formula  system  method  remark  segregation energy relative to a substitutional site in bulk CuAl2 (negative = favorable segregation) [eV]
substitutional Mn on Al sites at the (101)[010] symmetric tilt grain boundary of θ-phase CuAl2  substituting on the most open Al site, one solute atom per 0.92 nm²  r2SCAN  not checked against measurements; a lower structure of the clean boundary exists  -0.03